DFT results

[r2SCAN+rVV10] Sn₃Y₂Te₆ [C2/m]: lowest optical vibration = 17 cm⁻¹, highest vibration at Γ, with the longitudinal shift = 166 cm⁻¹
[r2SCAN+U] TiNiLa₂O₆ [P-1]: lowest optical vibration = 70 cm⁻¹
[r2SCAN+D4] ZrO₄Se [P2₁2₁2₁]: lowest optical vibration = 50 cm⁻¹, highest vibration at Γ, with the longitudinal shift = 883 cm⁻¹, total width of the hyperbolic ranges = 476 cm⁻¹, lowest polar vibration = 54 cm⁻¹
[r2SCAN] VB₂AsO₈ [P-4]: lowest optical vibration = 68 cm⁻¹, width of negative permittivity between 770 and 1250 cm⁻¹ = 196 cm⁻¹
[r2SCAN+U] FeBi₂₅O₃₉ [P1]: lowest optical vibration = 30 cm⁻¹
[r2SCAN] Sr4Ga7Al3Ge13 [P-43n]: lowest optical vibration = 46 cm⁻¹, highest vibration at Γ, without the longitudinal shift = 338 cm⁻¹, frequency of Sr in step with its own copies = 67 cm⁻¹
[r2SCAN+U] V₃CrCa₄O₁₂ [P-1]: lowest optical vibration = 117 cm⁻¹
[r2SCAN+U+rVV10] CuBF₅ [Pnma]: lowest optical vibration = -50 cm⁻¹